DFT results

non-crystalline WO3 bearing 4.1 surface OH per nm² to mimic the native oxide of W metal in comparison with non-crystalline HfO2 bearing 6.7 surface OH per nm², initial uptake of tetrakis(dimethylamido)hafnium after the inhibitor acetylacetone (enol) (100 Pa; a layer with a one-molecule gap in each cell wherever it stays), partial pressure of the precursor: 10 Pa | transition-state theory on optB88-vdW//r2SCAN+rVV10 (no better than guessing on published processes) (remark: r2SCAN+rVV10 missed its lab check on sticking probabilities; first steps on ideal surfaces, not a film's selectivity; one patch of a glass that a learned potential made; the limits are for a further step that takes 1 s or no time; this approach missed its lab check on selectivity; uptake on HfO2 is rough; uptake on oxidised W is rough) | lower limit of log10 of the uptake rate on oxidised W over that on HfO2 (150 °C): 4.8 | lower limit of log10 of the uptake rate on oxidised W over that on HfO2 (250 °C): 5.9 | lower limit of log10 of the uptake rate on oxidised W over that on HfO2 (350 °C): 6.6 | upper limit of log10 of the uptake rate on oxidised W over that on HfO2 (150 °C): 15.5 | upper limit of log10 of the uptake rate on oxidised W over that on HfO2 (250 °C): 14.5 | upper limit of log10 of the uptake rate on oxidised W over that on HfO2 (350 °C): 13.8